Simulation summary

alpha-germanium, (P$_{Ge}$–Bi$_{Ge}$) defect complex, at the measured lattice, charge +1, spin 1/2, about Cs symmetry, nucleus: Ge with 4 Ge at 2.44 to 2.45 Å, 5.95 Å from the atom with the most spin, mean of 2 alike by r2SCAN on HSE06 geometries (remark: this charge is never the stable one; the isotropic part lacks core polarization) -> isotropic ⁷³Ge hyperfine constant -13.6 MHz, anisotropic ⁷³Ge hyperfine coupling constant b (A∥ = a + 2b) -0.40 MHz
α-quartz germanium dioxide, (Y$_{Ge}$–Y$_{Ge}$) defect complex, charge -1, spin 1/2, about C1 symmetry, nucleus: Ge with 4 O at 1.73 to 1.77 Å, 2.81 Å from the atom with the most spin by DD-PBE0 on HSE06 geometries (remark: this charge is never the stable one; the isotropic part lacks core polarization) -> isotropic ⁷³Ge hyperfine constant 2.65 MHz, anisotropic ⁷³Ge hyperfine coupling constant b (A∥ = a + 2b) 0.12 MHz